DFT results

* InAlAsSb in Pmm2, +2.4% uniaxial strain along [010]: MACE-MPA-0 (machine-learned potential) E(ε) − E(0) 3.135 meV atom⁻¹, σ (uniaxial, tension positive) 1.433 GPa
* AgCu3Pt in R3m: LDA (remark: doubtful: it includes the strain energy of another functional's geometry) formation energy 0.04 eV atom⁻¹
* MgRhScSn in F-43m: HSE volume 18.5 A^3/atom
* AgCuIn2Se4 in I-4: GGA-PBEsol highest phonon frequency at q = 0 for the cell used in the calculation 209.1 cm-1, excess enthalpy over a mechanical mixture of I-42d CuInSe2 and I-42d AgInSe2 3.133 meV atom⁻¹